DFT results

Task: estimate the ωB97M-V/SMD//B3LYP-D4 result for the aqueous cleavage of the Si-O bond of Si(OH)3-OSi(OH)3 (a cluster model of SiO2) by water (helped by H3PO4) (3 further explicit waters, etchant at 1 mol/L, associative path) (remark: this method missed its lab check; a structure keeps a stray imaginary mode).
Answer: electronic energy of the second intermediate relative to the separated reactants (adduct) 9.0 kJ/mol

Q: What does ωB97M-V/SMD//B3LYP-D4 give for the aqueous cleavage of the Si-Ge bond of Si(OSiH3)3-GeH3 (a cluster model of SiGe under its native oxide) by HF (3 further explicit waters, etchant at 1 mol/L, associative path) (remark: this method missed its lab check; a structure keeps a stray imaginary mode)?
A: The electronic energy of the second intermediate relative to the separated reactants (with the bond broken and a new group on the center) is -17.3 kJ/mol.